DFT results

hexagonal La2O3 in P-3m1, vacancy of O, charge +1, spin 1/2, on the O site with 6 La at a mean 2.73 Å, about D3d symmetry
functional: HSE06
N↑ − N↓ summed over all La atoms: 0.74 electrons
N↑ − N↓ summed over all O atoms: 0.26 electrons